We ran HSE06 on V_O containing one H in amorphous In_3W_1Zn_2O_x (site-averaged) (remark: a learned potential made the glass; not checked against measurements) and found that its ΔE_fill per H from H2 gas, empty vacancy q = 0, filled vacancy q = +1, E_F at CBM (negative = energetically favourable) is 0.26 eV and its ΔE_fill per H from H2 gas, empty vacancy q = +2, filled vacancy q = +1, E_F at CBM (negative = energetically favourable) is -0.79 eV.